transition-state theory on RPBE with r²SCAN+rVV10's prefactor run on single Mg atom adsorbed at a close-packed step of W(110) (remark: the same calculation in r2SCAN+rVV10 missed its lab check on barriers) finished: hop frequency per pathway for crossing the descending step at 25 °C = 11000 s⁻¹, hop frequency per pathway for crossing the descending step at 100 °C = 570000 s⁻¹, hop frequency per pathway for crossing the descending step at 250 °C = 5.2e+07 s⁻¹, hop frequency per pathway for crossing the descending step at 400 °C = 6.4e+08 s⁻¹
harmonic transition-state theory on rev-vdW-DF2 run on surface reaction Ta(NH)I3(ads) → Ta(HI)NI2(ads) on N-terminated ε-TaN(10-11) (remark: this method missed its lab check on barriers; a pose with a barely broken bond is lower; the path's real top is probably higher; only an estimate, as no saddle converged) finished: log10(k_f/s⁻¹) at 200 °C = 7.2, log10(k_f/s⁻¹) at 300 °C = 8.3, log10(k_f/s⁻¹) at 400 °C = 9.1
r2SCAN run on an O vacancy with added 2 F near the interface of SiO2 on relaxed Si0.5Ge0.5(001), 0.0 Å into the amorphous SiO2 from interface 1 (remark: one site in one model; shallow levels aren't counted) finished: charge state with the lowest formation energy at every Fermi level in the Si0.5Ge0.5 gap = 0.00 e
rev-vdW-DF2 run on amorphous InGaZnO4 with 6.9 OH per nm², band of the O-H stretch of OH bonded to Ga (one mode per cell) at the reacting site before the step O-AlCl2* + H2O → O-AlCl(OH)* + HCl (earlier: AlCl3 monomer binds at O-H and loses Cl as HCl), 1.2 nm² cell (remark: such values missed their lab check in r2SCAN+rVV10; one small patch, and a learned potential made the glass) finished: vibrational frequency in the harmonic approximation = 3674 cm-1
ωB97M-V/SMD//B3LYP-D4 run on HF2⁻-mediated Si-Si bond rupture of SiF3-SiH2BH3⁻ in aqueous solution, a cluster model of p-type (B-doped) Si, 3 further explicit waters, etchant at 1 mol/L (remark: this method missed its lab check; continuum solvation is poor at so high a charge) finished: ΔG_RC relative to isolated reactants (T = 25 °C) = 33.3 kJ/mol, Gibbs energy ΔG of the post-reactive complex relative to the reactants at infinite separation (25 °C) = -132.5 kJ/mol
r2SCAN run on a-Ga-Zn-O (cation ratio Ga:Zn = 1:2), O atom (bonded to 2 Ga and 1 Zn; 3.31 Å from the defect) at interstitial H (charge +1; as a hydroxyl; nearest metals Ga at 2.5 Å, Zn at 2.6 Å, Zn at 2.7 Å, Ga at 2.8 Å and Zn at 3.0 Å) (remark: such values missed their lab check; a learned potential made the glass; includes a lasting rearrangement of the glass; the sign means little, as η is near 1) finished: ¹⁷O quadrupolar coupling constant C_Q = -5.15 MHz, asymmetry parameter η of the electric field gradient tensor = 0.99
DD-PBE0 on HSE06 geometries run on bixbyite In2O3 (Ia-3), Ge on In's site next to Zn on In's site, charge +1, spin 1/2, on the In site with 6 O at a mean 2.18 Å and the In site with 6 O at a mean 2.19 Å, about C1 symmetry, nucleus: O with 1 Zn at 2.04 Å and 3 In at 2.24 to 2.27 Å, 2.61 Å from the atom with the most spin (remark: a lower, rearranged state exists) finished: isotropic hyperfine parameter a for ¹⁷O = -35.5 MHz, anisotropic ¹⁷O hyperfine coupling constant b (A∥ = a + 2b) = -34.3 MHz, quadrupolar coupling constant χ of oxygen-17 = -3.59 MHz, atomic spin population (Voronoi partitioning) = 0.208 electrons
HSE06 ΔSCF on r²SCAN+rVV10 geometries run on fluorinated wurtzite-phase ZnO(10-10) carrying 11.9 F/nm², Cl atom (bonded to 2 Zn of the surface) of reacted HCl (split into Cl (on Zn) and H (on O)), at a coverage of 0.75/nm² (remark: its lab check passed, but had no case like this; the surface is metastable, as it has a lower form; other products may be lower) finished: Cl 2p3/2 core-level binding energy (CLBE, from the surface's pre-adsorption vacuum level, aligned to one measured peak) = 205.84 eV
HSE06-D3(BJ)//r²SCAN+rVV10 run on β-Ga2O3(010) surface without terminating groups, etch step *OH + *OH → *O + H2O(g) (H2O forming from OH and a neighbouring OH; once the site has reacted with 2 HCl), 1.37 nm² supercell (remark: not checked against measurements; other bonds change too; the initial surface may have a lower form; the surface is metastable, as it has a lower form) finished: reaction energy (to the separated products, at the best site found) = 2.27 eV
BEEF-vdW on rescaled rev-vdW-DF2 geometries run on N incorporated interstitially just under the mixed Al–Rh termination of RhAl(110), 5.3 N/nm² adlayer (4 per cell), weakest-bound atom placed in its most stable position 2.15 to 4.3 Å beneath the surface, all others adsorbed (remark: the same calculation in rev-vdW-DF2 missed its lab check on pure metals; reference state: metastable, as a structure with two adatoms bonded lies lower) finished: relative energy vs. surface N = 2.08 eV
r2SCAN run on amorphous indium gallium zinc oxide with an atomic ratio of In:Ga:Zn = 2:1:2, In atom (bonded to 5 O and 1 H; to 5 O without the defect; 1.96 Å from the defect) at an O vacancy with one H 3.5 Å away (charge -1; as H on metal; the missing O was bonded to 2 In and 1 Zn; the metals nearest to the vacant site are In at 1.6 Å, Zn at 1.7 Å, Zn at 1.8 Å, In at 3.6 Å and Zn at 4.0 Å) (remark: not checked against measurements; a learned potential made the glass; metals trap two of the electrons, and in HSE06 such forms are almost never as stable as charge +1; without the cell's charged background, about 0.2 eV higher per unit of positive charge; with the core hole its sign may differ) finished: initial-state ΔBE(In 1s) vs. the In mean in the defect-free film = 0.41 eV, In 1s binding energy shift in the initial-state approximation, relative to the same atom without the defect = 0.10 eV
r2SCAN run on V2AlC (P63/mmc), lithium incorporated on the aluminum sublattice finished: local magnetic moment on Li = 0 μB, defect relaxation volume = 1.0 Å3, shortest Li-V interatomic distance = 2.75 Å, shortest Li-Al interatomic distance = 2.83 Å